formula  space group  case  functional  remark  result
4H-SiC(000-1):H (1 H per top C)  -  etch step (*Si)CH3 + *Si-H → *Si-*Si + CH4(g) (CH4 leaving, with a neighbour's H; once the site has reacted with 2 H2), 0.98 nm² cell  HSE06-D3(BJ)//r2SCAN+rVV10 with a ωB97M-V cluster correction  r2SCAN+rVV10 missed its lab check on barriers; may include the relief of strain in an etched pit; on the hexagonally stacked one of this polytype's two terraces; other bonds change too  E_a,rev (from adsorbed products) 2.52 eV
bulk solid LaCl3  P63/m  etch reaction LaCl3(s) + CH3OH(g) → LaCl2(OCH3)(g) + HCl(g)  rev-vdW-DF2//r2SCAN+rVV10  only r2SCAN+rVV10 has a lab check's verdict  energy change of the overall reaction per etched atom 3.52 eV
amorphous In-Ga oxide (In:Ga = 1:5)  -  Ga atom (bonded to 5 O; 3.41 Å from the defect) at interstitial H (charge -1; as a hydroxyl; nearest metals Ga at 2.4 Å, Ga at 2.7 Å, In at 2.7 Å, Ga at 2.8 Å and In at 3.2 Å)  HSE06 on r2SCAN geometries  such values missed their lab check; a learned potential made the glass; it may ionize in a larger cell; metals trap two of the electrons, and in HSE06 such forms are almost never as stable as charge +1  nuclear quadrupole coupling constant C_Q of ⁷¹Ga 23.6 MHz
rhombohedral BTO  -  substitutional Rh on the Ba site (Rh_{Ba}), in the growth that favours it most, with chemical potentials relative to the elements of 0 eV for Rh and -5.37 eV for Ba  r2SCAN with HSE06 band edges  not checked against measurements  ΔE_f(q = +3) with the Fermi energy at the VBM -1.63 eV; ΔE_f(q = +2) with the Fermi energy at the VBM -0.99 eV; ΔE_f(q = +1) with the Fermi energy at the VBM 0.07 eV; ΔE_f(q = 0) with the Fermi energy at the VBM 2.58 eV; ΔE_f(q = -1) with the Fermi energy at the VBM 5.29 eV; energy of defect formation with the Fermi level at the gap centre 2.05 eV
HfCl4···PH3 precursor complex on the gas-phase protolysis pathway to Hf(PH2)Cl3 + HCl  -  singlet  PW6B95-D3(BJ)//ωB97X-D3(BJ)  not checked against measurements  H(298 K) − ΣH(free reactants, 298 K) -40.8 kJ mol⁻¹
gas-phase protolytic ligand exchange between ReCl5 and (CH3)2NNH2 forming Re(CH3N(CH3)NH)Cl4 and HCl  -  -  ωB97M-V//ωB97X-D3(BJ)  this method missed its lab check on activation energies; strong spin-orbit coupling is left out  298 K activation enthalpy for the triplet channel measured from the separated-reactant asymptote -69.1 kJ mol⁻¹
Ga3AlP4  P-43m  substitutional As on the Al site (As_{Al}), an ordered alloy  r2SCAN with HSE06 band edges  -  most positive stable charge 2 e
Cl–Si(100)(2×1) with one Si–Cl bond per dimer atom  -  O atom (in CH2O; bonded to C, and to Si of the surface) of reacted HCHO (inserted into a surface Si-Si bond), coverage 0.85 per nm²  r2SCAN on r2SCAN+rVV10 geometries  other products may be lower  net Bader charge of the oxygen atom in the ground state -1.38 e; Bader atomic charge q(O) in the core-hole final state, hole charge counted -0.82 e; core-hole-induced increase in the adsorbate's Bader electron count (overestimates CT) 0.35
bare Mo(110)  -  Cl atom (bonded to 3 Mo of the surface; one of 4 alike) of reacted GeCl4 (split into Ge (on Mo) and 4 × Cl (on Mo)), coverage 0.89 per nm²  RPBE ΔSCF on r2SCAN+rVV10 geometries  its lab check passed, but had no case like this; other products may be lower  Cl 2p3/2 BE (vs. E_F, one-point calibration to experiment) 199.33 eV
clean AlN(10-10) surface  -  ordered monolayer of the phosphonic acid C10H6F17O3P (R-PO(OH)2 → RPO3H* + H*, R = 1H,1H,2H,2H-perfluorodecyl, H* on a surface anion), 2.16 molecules per nm², 1 per cell  r2SCAN+rVV10 on rev-vdW-DF2 geometries  this kind of calculation missed its lab check; such changes were mostly too negative; protons moved, so the layer isn't quite the equation's product  coating-induced vacuum level shift without band bending 1.45 eV
bilayer of MoSSe (Se-Mo-S from the bottom) on MoSSe (S-Mo-Se from the bottom) with its upper layer shifted 1/6 of the cell's long diagonal from AbA AbA stacking  -  at -2% biaxial strain, sites lettered from the bottom, anions in capitals, AbA BcB is at 1/3  r2SCAN+rVV10  not checked against measurements  energy measured from that of the AbA BcB registry 36.43 meV per unit cell; spacing of the atomic planes bounding the van der Waals gap 3.644 angstrom; potential step (top vacuum minus bottom vacuum) -4.7 mV
β-gallium(III) oxide  C2/m  substitutional Zn on the Ga site (Zn_{Ga}), on the Ga site with 4 O neighbours at a mean 1.84 Å, net spin 1 μB at charge 0 and 0 μB at charge -1, in a metastable form at charge -1  DFT-HSE06  such values missed their lab check  FWHM at 0 K of the luminescence from electron capture by a centre of charge 0 0.57 eV
N grain boundary diffusion along the Σ9 (221)[1-10] symmetric tilt boundary in fcc Ir  -  -  DFT-PBEsol  the same calculation in r2SCAN missed its lab check  activation energy for migration of interstitial N along [1-10] 0.66 eV; activation energy for migration of interstitial N along [11-4] 2.08 eV
sinoite (disilicon dinitride oxide)  -  substitutional vanadium on the Si site, net spin 1 μB at charge 0 and 2 μB at charge -1  DD-r2SCAN  -  ΔQ (0/-1) 1.47 amu^½ Å; maximum atomic displacement between charge states 0 and -1 0.18 angstrom
amorphous Al2O3 on amorphous InGa3Zn2O8  -  Al atom (bonded to 4 O at 1.73 to 1.86 Å; 1.9 Å from the defect's centre; 0.2 Å into the amorphous InGa3Zn2O8 from the interface) at N on O's site with added H (charge +4; spin moment 2 μB; 0.4 Å into the amorphous InGa3Zn2O8 from the interface) in a stack  DFT-HSE06  one small model of the interface; includes a wider rearrangement of the stack; an unsure alignment  q_IAO(Al) in the ground state 1.30 e
Br-covered Si(001)-2×1  -  neutral Pb atom on Si's site, 2.36 nm² cell  r2SCAN+rVV10  -  mean Pb-host bond distance (Pb in the 6th atomic layer) 2.58 angstrom; mean Pb–host bond distance at a ninth-layer site 2.57 angstrom
hydroxylated w-ZnO(0001) with a bridging OH coverage of 5.6 nm⁻²  -  Cl atom (bonded to Si; accepting an H bond from O) of intact adsorbed SiH2Cl2, coverage 0.92 per nm²  r2SCAN+rVV10  the slab has an unscreened polarization field; at best metastable, as a reacted form is lower; a bond of the surface opens  Cl–Si bond length 2.29 angstrom; accepted H-bond length (H···acceptor, O donor) 2.19 angstrom; perpendicular height above the outermost heavy atom of the adsorbate-free substrate 2.8 angstrom
H2 adsorbed on bare Cu(100)  -  coverage 0.99 per nm², intact  rev-vdW-DF2  the same calculation in r2SCAN+rVV10 missed its lab check  adsorbate binding energy E_b (more negative = stronger binding) -0.04 eV
H-terminated Ge(111) (one H per top Ge atom) with 3.2 H per nm² additionally adsorbed  -  removal of one surface atom as GeH2(g), 1.25 nm² cell  HSE06//r2SCAN+rVV10  not checked against measurements; a rebuilt layer, which a real surface needn't reach; an upper bound  ΔE_removal at the most favorable site found, with any ligands drawn from the surface 2.15 eV
(110)-oriented MgF2 surface  -  reaction Mg(CH3COO)* + F* → Mg vacancy + MgF(CH3COO)(g) at a top Mg atom (originally bonded to 5 F), 1.58 nm² cell  HSE06-D3(BJ)//r2SCAN+rVV10  not checked against measurements  desorption energy of the volatile etch product 5.93 eV
reaction Ru(acac)3* → Ru(CH3C(O)CC(CH3)O)(acac)2* + H* on Al-terminated RuAl(100) precovered with 22.3 Ru per nm²  -  1.61 nm² cell, acac: acetylacetonate  optB88-vdW//rev-vdW-DF2  the same calculation in rev-vdW-DF2 missed its lab check on clean surfaces' barriers; the search may have missed a lower arrangement of the layer  activation barrier relative to the adsorbed reactant 1.15 eV; TS energy vs. gas-phase reactant -6.04 eV
MgZn3Se4  P-43m  substitutional Ge on the Se site (Ge_{Se}), an ordered alloy  DFT-r2SCAN  this charge state isn't settled  QTAIM charge of the Ge atom with the defect in the +4 charge state 0.78 e; QTAIM charge of the Ge atom with the defect in the +1 charge state -0.18 e; QTAIM charge of the Ge atom with the defect in the 0 charge state -0.59 e; QTAIM charge of the Ge atom with the defect in the -1 charge state -0.75 e; QTAIM charge of the Ge atom with the defect in the -2 charge state -0.98 e
the gas-phase silylation CuI + Si2Cl6 → Cu(SiCl3) + SiCl3I  -  -  transition-state theory with Eckart tunneling on CCSD(T)//ωB97X-D3(BJ)  not checked against measurements; its basis overbinds saddles with such heavy atoms, so the barrier is probably too low  log10 k at 100 °C (high-pressure limit, k in cm³ molecule⁻¹ s⁻¹) -14.9; log10 k at 200 °C (high-pressure limit, k in cm³ molecule⁻¹ s⁻¹) -14.9; log10 k at 300 °C (high-pressure limit, k in cm³ molecule⁻¹ s⁻¹) -14.8; log10 k at 400 °C (high-pressure limit, k in cm³ molecule⁻¹ s⁻¹) -14.7
ZnSe (zinc selenide)  -  substitutional Gd on the Zn site (Gd_{Zn})  HSE06 + a hydrogenic model with r2SCAN's band mass  the host's gap may be too narrow; this method missed its lab check; 4f levels left out  trap level E_t − E_v (+1/0) 2.40 eV; trap depth E_c − E_t (+1/0) 0.02 eV
gallium zinc oxide (amorphous, 2 Ga per 1 Zn)  -  Zn atom (bonded to 4 O; 3.76 Å from the defect) at an O vacancy (charge 0; the missing O was bonded to 2 Ga and 2 Zn; nearest metals Zn at 2.1 Å, Ga at 2.2 Å, Ga at 2.2 Å, Zn at 2.3 Å and Ga at 3.5 Å)  LAK on r2SCAN geometries  such values missed their lab check; a learned potential made the glass  ⁶⁷Zn quadrupole coupling C_Q (eQV_zz/h) -23.5 MHz
Ti2N  P42/mnm  Hf migration by the vacancy mechanism, on Ti's site, paired with a vacancy of Ti  DFT-r2SCAN  not checked against measurements; activation energies built on it missed their lab check  E_m along [001] 2.45 eV; upper bound on the migration barrier for three-dimensional diffusion 2.48 eV; highest saddle-point energy for solute jumps, relative to the most stable solute–vacancy pair 2.38 eV
reaction Al(CH3CH(CH2)CH3)(Me-amd)* → Al(CH3CH(CH2)CH3)* + Me-amd* on Al/Cu-terminated θ-CuAl2(101)  -  Me-amd: N,N'-dimethylacetamidinate  harmonic transition-state theory on r2SCAN+rVV10//rev-vdW-DF2  the same calculation in rev-vdW-DF2 missed its lab check on barriers; DFT didn't follow the whole path  log10 k_fwd (s⁻¹) at 200 °C 2.0; log10 k_fwd (s⁻¹) at 300 °C 3.8; log10 k_fwd (s⁻¹) at 400 °C 5.0; log10 k_b (s⁻¹ per site, unit coverages) at 300 °C 7.4
Si0.75Ge0.25(001)/SiO2 interface with Si0.75Ge0.25 pseudomorphically strained to Si  -  Si dangling bond (backed by two Si and one Ge, a model of the Pb1 centre) near the interface, 1.0 Å into the Si0.75Ge0.25 from interface 1, total charge 0, reaction: Si-H → H in one of that atom's back bonds  r2SCAN + harmonic transition-state theory  one path at one site in one model; only H's modes are counted, with one too many at the saddle; no tunnelling; the same calculation in HSE06 missed its lab check  ratio of forward rate constants for H and D, k_f(H)/k_f(D), at 125 °C 1.2; ratio of forward rate constants for H and D, k_f(H)/k_f(D), at 400 °C 1.1
clean W(110)  -  N atom (in H3N2; bonded to 2 H and N, and to W of the surface) of the adsorbed product of the step N2H4 → NHNH2* + H* (N2H4 dissociates at a bond to H), coverage 0.88 per nm²  r2SCAN on r2SCAN+rVV10 geometries  the product may have lower forms  net Bader charge of the nitrogen atom in the ground state -0.89 e; Bader atomic charge q(N) in the core-hole final state, hole charge counted -1.02 e; core-hole-induced increase in the adsorbate's Bader electron count (overestimates CT) 0.59
amorphous oxide with a metal composition of In:Ga:Zn = 10:1:1  -  Ga atom (neighbours O at 1.82, 1.85 and 1.91 Å; H at 1.63 Å; nearest metal In at 3.09 Å; 1.63 Å from the defect) at an O vacancy holding one H (charge +1; as H on metal; the missing O was bonded to 2 In and 1 Ga; nearest metals Ga at 2.0 Å, In at 2.3 Å, In at 2.7 Å, Zn at 3.7 Å and Ga at 3.8 Å)  HSE06 ΔSCF on r2SCAN geometries  not checked against measurements; a learned potential made the glass; without the cell's charged background, about 0.2 eV higher per unit of positive charge  gallium 2p core-level binding energy minus its mean value in the film without defects 0.73 eV
rearranged form of bare C54-TiSi2(001), after adsorbing 5.1 N per nm²  -  reaction NH3(g) → N(surface) + 3/2 H2(g), 1.57 nm² cell  rev-vdW-DF2//r2SCAN+rVV10  not checked against measurements; a rebuilt layer, which a real surface needn't reach  average ΔE of reaction over the coverage range from zero to the present coverage -0.70 eV
IrAl  Pm-3m  randomly placed Ti atoms on Al sites, 2.8 per 100 lattice sites, or 6% of the Al sites  DFT-PBEsol  -  density of states at the Fermi level 0.29 states/(eV atom)